Crystal & Space group & System & Functional & Remark & Result \\
\hline
interstitial H in a-InGaZnO₄ cooled at a rate of 270 K ps⁻¹ & - & Zn–H–Zn bridge in charge state -1, bonds of 1.64 and 1.79 Å, min. H···O separation 2.58 Å & r2SCAN meta-GGA & a learned potential made the glass; this method's wavenumbers just missed their lab check & highest harmonic wavenumber of H 1534 cm-1; Bader charge of H -0.44 e \\
gaseous Mg(OMe) & - & name: methoxomagnesium & ωB97M-V without VV10//ωB97X-D3(BJ) & - & dipole moment 1.90 D \\
gaseous Zn(acac)⁺ & - & singlet, cation of: (acetylacetonato)zinc & ωB97X-D3(BJ) & - & Zn-O distance (center to ligand) 1.833 Å; O-Zn-O angle 113 degrees \\
tetragonal tungsten disilicide & - & - & r²SCAN + spin-orbit coupling + Boltzmann transport & the same calculation in r2SCAN missed its lab check & electron mean free path at 295 K, as ρλ over the phonon-limited resistivity (along a) 44.5 nm; electron mean free path at 295 K, as ρλ over the phonon-limited resistivity (along c) 52.3 nm; current-weighted electron mean free path at 295 K (along a) 47.4 nm; current-weighted electron mean free path at 295 K (along c) 52.5 nm \\
EtCp-covered Ir(111) surface (1.2 ligands/nm²) with one H adatom added & - & 1.61 nm² surface supercell & rev-vdW-DF2 & this method missed its lab check on clean surfaces & formation energy (against H2(g)) -0.35 eV \\
Al2O3 & R-3c & corundum-type structure, in tension along [10-11], other stresses relaxed & r2SCAN meta-GGA & - & distance between the Al-O neighbours that the load stretches most (at 0% tensile strain) 1.967 Å; distance between the Al-O neighbours that the load stretches most (at 1% tensile strain) 1.984 Å; distance between the Al-O neighbours that the load stretches most (at 2.5% tensile strain) 2.010 Å; distance between the Al-O neighbours that the load stretches most (at 5% tensile strain) 2.064 Å; distance between the Al-O neighbours that the load stretches most (at 7.5% tensile strain) 2.126 Å; distance between the Al-O neighbours that the load stretches most (at 10% tensile strain) 2.209 Å \\
the gas-phase dissociation ZnFI⁺ → ZnI⁺ + F & - & - & ωB97M-V//ωB97X-D3(BJ) & not checked against measurements & dissociation energy at 0 K 3.29 eV \\
O₂ adsorbed on the Hf/N-terminated HfN(100) surface & - & - & optB88-vdW//rev-vdW-DF2 & the same calculation in rev-vdW-DF2 missed its lab check; the program warned about an electronic state & adsorption energy (negative if bound) -4.39 eV; formation energy (against H2O(g) and H2(g)) 0.38 eV \\
Si(111), with one CH3 on each top Si atom & - & recoil ejection of Si from the surface, kick along the outward normal to the Si atom, which has 4 Si-Si bonds to the surface and lies 3.09 Å below the highest atom, 1.15 nm² cell at 0 K, one trajectory after a recoil of 16.5 eV & r²SCAN molecular dynamics & - & force pulling the Si back (at 49.76 fs) 2.36 eV/Å; force pulling the Si back (at 64.76 fs) 1.99 eV/Å; force pulling the Si back (at 87.26 fs) 1.68 eV/Å; force pulling the Si back (at 211.76 fs) -0.25 eV/Å; force pulling the Si back (at 247.76 fs) 0.21 eV/Å \\
Cu at the Σ7 (21-30)[0001] STGB in hcp Ru & - & substitutional solute on the Ru site, 1.64 atoms nm⁻² & LAK + Landauer transport & the same calculation in r2SCAN missed its lab check on pure metals' clean boundaries; may not be converged & specific resistance added to the clean boundary's 0.042 fΩ m²; specific resistance 0.620 fΩ m²; mean electron reflection probability 47.7 %; Landauer conductance per area 0.7687 ×10¹⁵ S/m² \\
gaseous Ir(dmae) & - & name: (2-dimethylaminoethoxo)iridium & binary-encounter-Bethe (BEB) theory on Hartree-Fock orbitals with an ωB97M-V threshold & not checked against measurements; Hartree-Fock's electronic state may differ from DFT's & electron-impact ionization rate coefficient (Maxwellian electrons, kT = 2 eV) 2.1e-15 m³/s; electron-impact ionization rate coefficient (Maxwellian electrons, kT = 3 eV) 9.6e-15 m³/s; electron-impact ionization rate coefficient (Maxwellian electrons, kT = 5 eV) 4.2e-14 m³/s; electron-impact ionization rate coefficient (Maxwellian electrons, kT = 10 eV) 1.7e-13 m³/s \\
Ge1 Rh3 Y2 & R-3m & r2SCAN-relaxed structure & r²SCAN + spin-orbit coupling & - & ballistic conductance per area (across the (0001) plane) 0.752 ×10¹⁵ S/m²; ballistic conductance per area (across the (10-10) plane) 0.434 ×10¹⁵ S/m²; ballistic conductance per area (across the (11-20) plane) 0.419 ×10¹⁵ S/m²; ballistic conductance per area (across the (10-11) plane) 0.493 ×10¹⁵ S/m² \\